Simulation summary

We ran r2SCAN on Si at the Σ3(111)[1-10] coherent twin boundary in fcc Al (segregant areal density 1.21 nm^-2) (remark: this method missed its lab check; the solute's site lies off the boundary plane) and found that its ΔE_seg of the lowest-energy segregation site vs. the most stable bulk Al site (negative = favourable) is -0.04 eV.